DFT results

r²SCAN-D4//ωB97X-D3(BJ) gives the gas-phase dissociative ionization e⁻ + AlMe(OAc) → Al(OAc) + CH3⁺ + 2 e⁻ (remark: not checked against measurements) a thermodynamic threshold energy at 0 K of 12.17 eV. collision-limit rate theory on PW6B95-D3(BJ)//ωB97X-D3(BJ) gives the abstraction SiH$_3$CH$_3$(g) + Br(g) → SiH$_2$CH$_3$(g) + HBr(g) (remark: no saddle was found, and the real rate may be far lower) a decadic logarithm of an upper limit on the reaction rate constant in cm³ per molecule per second at 100 °C in the high-pressure limit of -10.6, a decadic logarithm of an upper limit on the reaction rate constant in cm³ per molecule per second at 200 °C in the high-pressure limit of -10.0, a decadic logarithm of an upper limit on the reaction rate constant in cm³ per molecule per second at 300 °C in the high-pressure limit of -9.6 and a decadic logarithm of an upper limit on the reaction rate constant in cm³ per molecule per second at 400 °C in the high-pressure limit of -9.5. a collision-limit estimate on ωB97M-V//PBE0-D3(BJ) predicts that the gas-phase reaction Si3H8 → SiH2(SiH3) + SiH3 (remark: not checked against measurements) has an upper-bound log10 k(p→∞) at 200 °C, with k in s⁻¹ of -16.3, an upper-bound log10 k(p→∞) at 300 °C, with k in s⁻¹ of -10.2 and an upper-bound log10 k(p→∞) at 400 °C, with k in s⁻¹ of -5.9. PBEsol + Boltzmann transport with a constant mean free path gives EuGe2-type CaSi$_2$ (crystal structure from r2SCAN) (remark: not checked against measurements) an orbital MR (B ⊥ I, Bλ = 100 T nm, three-axis average) of 0.73 %, an orbital MR (B ⊥ I, Bλ = 1000 T nm, three-axis average) of 36 %, an orbital LMR at B × MFP = 100 T nm (mean of three axes) of 0.23 % and an orbital LMR at B × MFP = 1000 T nm (mean of three axes) of 8.8 %. HSE06 on r²SCAN geometries gives an O atom (bonded to 4 In; 2.70 Å from the defect) at interstitial H (charge -1; as a hydroxyl; nearest metals Zn at 2.5 Å, In at 2.6 Å, In at 2.7 Å, Zn at 2.8 Å and In at 2.8 Å) in a-InZnO (In:Zn = 1:1) (remark: such values missed their lab check; a learned potential made the glass; it may ionize in a larger cell; metals trap two of the electrons, and in HSE06 such forms are almost never as stable as charge +1; includes a lasting rearrangement of the glass) a ¹⁷O C_Q of -3.08 MHz. ωB97M-V/SMD//B3LYP-D4 with no outer waters gives [Al(C$_2$H$_6$O$_7$P$_2$)(H$_2$O)$_5$]+ in water (octahedral, singlet, ligand bound by 1 phosphoryl O, protonated at alcohol O and phosphoryl O ×2; ligand, in any protonation state: 1-hydroxyethane-1,1-diphosphonate) a HOMO energy of -9.800 eV, an E$_{LUMO}$ (possibly a diffuse state) of 0.394 eV, a continuum solvation energy of -544.4 kJ/mol and a total dipole moment (COM origin) of 28.59 D. DFT (LDA) predicts that SrTiO$_3$ (perovskite, 8 f.u. cell, 1 Sc in place of Ti, 1 F in place of O) (most favorable arrangement found, cell and ions relaxed, space group Cm (No. 8), referred to pseudo-cubic axes a ≤ b ≤ c) (remark: the same calculation in PBEsol on the r2SCAN+rVV10 structure missed its lab check) has an electronic dielectric constant along a of 5.64, an ε$_∞$ along b of 5.94 and a high-frequency dielectric constant along c of 5.94. r²SCAN+rVV10 gives one CO2 molecule on free-standing monolayer h-BN with a triangular nine-atom hole (six B and three N) whose 9 rim atoms each carry one H a ZPE corr. at the pass-through TS vs. free gas of 0.014 eV. HSE06-D3//r²SCAN+rVV10 predicts that SiMe2(NMe2)2 adsorbed on bare monoclinic ZrO2(-111) (undissociated, 0.75 molecules/nm²) (remark: not checked against measurements) has an adsorption energy E$_{ads}$ (negative = exothermic) of -1.98 eV. PBEsol ΔSCF on r²SCAN geometries predicts that the N-vacancy pair ($\mathrm{N_{O}}$–$\mathrm{Va_{O}}$) in cubic Sc$_2$O$_3$ (charge -1, atom: Sc with 1 N at 2.10 Å and 4 O at 2.12 to 2.20 Å, 2.1 Å from the defect) (remark: such values missed their lab check, which had only other elements) has a Sc 2p binding energy shift with respect to the corresponding site in the pristine bulk of -1.51 eV and a Sc 2p core-level shift with respect to the site-averaged pristine bulk value of -1.53 eV. LAK + Landauer transport predicts that the Σ3 (110) twist grain boundary in rock-salt TiN (remark: the same calculation in r2SCAN missed its lab check on pure metals' clean boundaries) has an area-normalized resistance of 2.78 fΩ m², a mean electron reflection probability of 77.8 % and a conductance per area from the Landauer formula of 0.2799 ×10¹⁵ S/m². r²SCAN-D4/SMD//B3LYP-D4 with no outer waters gives the aqueous conversion of [Cd(C6H4N3)(H2O)5]⁺ (octahedral, singlet, ligand bound by 1 ring N) to [Cd(C6H4N3)(H2O)4]⁺ (trigonal bipyramidal, singlet, ligand bound by 1 ring N) (balanced by liquid water; ligand, in any protonation state: benzotriazole) (remark: not checked against measurements) a standard Gibbs energy change (ΔG°, 25 °C) of 10.7 kJ/mol. r²SCAN-D4//ωB97X-D3(BJ) gives the electron-impact fragmentation of TiClBr gas into the cation TiCl⁺ and the atomic anion Br⁻ (remark: not checked against measurements) a thermodynamic threshold energy at 0 K of 8.22 eV. DD-r²SCAN gives La at the Ca position ($\mathrm{La_{Ca}}$) in fluorite CaF$_2$ (lowest formation energy configuration for each q) (remark: the supercell may bias an open shell's anisotropy; not checked against measurements) a lower bound over defect orientations of the formation energy change per unit tensile biaxial strain in the (001) plane, defect charge 0 of -149 meV/%, a (dE_f/dε_∥)_max over orientations, (001) biaxial strain, tension positive, q = 0 of -91 meV/%, a lowest slope of formation energy vs. tensile strain among defect orientations, uniaxial stress along [110], charge 0 of -41 meV/% and a strain sensitivity of the defect formation energy under [110] uniaxial tensile stress, signed maximum over orientations (q = 0) of -25 meV/%. B2GP-PLYP-D3(BJ)//ωB97X-D3(BJ) predicts that the gas-phase dissociative electron attachment e⁻ + AgCl(PMe3) → AgCl⁻ + PMe3 (remark: not checked against measurements) has a thermodynamic threshold energy at 0 K of 0.48 eV. r²SCAN-D4//ωB97X-D3(BJ) gives the gas-phase dissociative ionization e⁻ + GeH(OMe)2 → Ge(OMe)2⁺ (rearranged) + H + 2 e⁻ (remark: not checked against measurements) a thermodynamic threshold energy at 0 K of 10.03 eV.